DFT-r2SCAN gives niobium dioxide (space group No. 5) a σ$_{abs}$/V for a small spherical nanoparticle in water at λ = 400–700 nm of 11 μm²/μm³ and a σ$_{abs}$/V for a small spherical nanoparticle in water at λ = 700–1350 nm of 12 μm²/μm³.
r²SCAN+rVV10 gives Ba$_{2}$Zn$_{2}$I (space group No. 166) a σ$_{abs}$/V for a small spherical nanoparticle in water at λ = 400–700 nm of 31 μm²/μm³ and a σ$_{abs}$/V for a small spherical nanoparticle in water at λ = 700–1350 nm of 8.8 μm²/μm³.
DFT-r2SCAN gives V$_{3}$NiIr$_{2}$ (space group No. 65) a σ$_{abs}$/V for a small spherical nanoparticle in water at λ = 400–700 nm of 8.1 μm²/μm³ and a σ$_{abs}$/V for a small spherical nanoparticle in water at λ = 700–1350 nm of 3.8 μm²/μm³.
DFT-r2SCAN predicts that TaRuZn (space group Cmcm) has a σ$_{abs}$/V for a small spherical nanoparticle in water at λ = 400–700 nm of 9.9 μm²/μm³ and a σ$_{abs}$/V for a small spherical nanoparticle in water at λ = 700–1350 nm of 6.1 μm²/μm³.